First-principles data

Calculations on NH3-covered Co/Si-terminated CoSi2(110) (slab area 1.21 × 10⁻¹⁴ cm² per cell) with harmonic free energies on r2SCAN+rVV10//rev-vdW-DF2 (remark: not checked against measurements; rough, and ignores reactions) yield an equilibrium coverage (200 °C, under 10 Pa of NH3) of 0.0 per nm², an equilibrium coverage (300 °C, under 10 Pa of NH3) of 0.0 per nm² and an equilibrium coverage (400 °C, under 10 Pa of NH3) of 0.0 per nm².
With harmonic free energies on rev-vdW-DF2, we obtain for a layer of adsorbed F atoms on Si/Ti-terminated C54 TiSi2(131) (lattice parameters a < b < c) (slab area 1.11 × 10⁻¹⁴ cm² per cell) (remark: not checked against measurements; rough, and ignores reactions; a lower bound, as no denser layer was counted) an equilibrium coverage (200 °C, under 10 Pa of F2) of 18.1 per nm², an equilibrium coverage (300 °C, under 10 Pa of F2) of 18.1 per nm² and an equilibrium coverage (400 °C, under 10 Pa of F2) of 18.1 per nm².
Calculations on an adsorbed layer of atomic hydrogen on NiSi(010) (Ni/Si-terminated, cell axes b < a < c) (slab area 1.16 × 10⁻¹⁴ cm² per cell) with harmonic free energies on r2SCAN+rVV10//rev-vdW-DF2 (remark: not checked against measurements; rough, and ignores reactions) yield an equilibrium coverage (200 °C, under 10 Pa of H2) of 6.9 per nm², an equilibrium coverage (300 °C, under 10 Pa of H2) of 3.5 per nm² and an equilibrium coverage (400 °C, under 10 Pa of H2) of 0.0 per nm².
With harmonic free energies on r2SCAN+rVV10//rev-vdW-DF2, we obtain for the Si-terminated (210) surface of HfSi (indexed with b < c < a) with a layer of adsorbed O atoms (slab area 1.07 × 10⁻¹⁴ cm² per cell) (remark: not checked against measurements; rough, and ignores reactions; a lower bound, as no denser layer was counted) an equilibrium coverage (200 °C, under 10 Pa of O2) of 15.0 per nm², an equilibrium coverage (300 °C, under 10 Pa of O2) of 15.0 per nm² and an equilibrium coverage (400 °C, under 10 Pa of O2) of 15.0 per nm².
With harmonic free energies on r2SCAN+rVV10//rev-vdW-DF2, we obtain for the O* adlayer on Si-terminated ZrSi2(021) (cell axes c < a < b) (slab area 0.92 × 10⁻¹⁴ cm² per cell) (remark: not checked against measurements; rough, and ignores reactions; a lower bound, as no denser layer was counted) an equilibrium coverage (200 °C, under 10 Pa of O2) of 17.5 per nm², an equilibrium coverage (300 °C, under 10 Pa of O2) of 17.5 per nm² and an equilibrium coverage (400 °C, under 10 Pa of O2) of 17.5 per nm².
Calculations on layer of O adatoms on the Si-terminated (110) surface of Mo5Si3 (slab area 1.01 × 10⁻¹⁴ cm² per cell) with harmonic free energies on r2SCAN+rVV10//rev-vdW-DF2 (remark: not checked against measurements; rough, and ignores reactions; a lower bound, as no denser layer was counted) yield an equilibrium coverage (200 °C, under 10 Pa of O2) of 23.9 per nm², an equilibrium coverage (300 °C, under 10 Pa of O2) of 23.9 per nm² and an equilibrium coverage (400 °C, under 10 Pa of O2) of 23.9 per nm².
With harmonic free energies on r2SCAN+rVV10//rev-vdW-DF2, we obtain for PF3 overlayer on Ir(111) (slab area 1.03 × 10⁻¹⁴ cm² per cell) (remark: rough, and ignores reactions) an equilibrium coverage (200 °C, under 10 Pa of PF3) of 3.9 per nm², an equilibrium coverage (300 °C, under 10 Pa of PF3) of 3.9 per nm² and an equilibrium coverage (400 °C, under 10 Pa of PF3) of 3.9 per nm².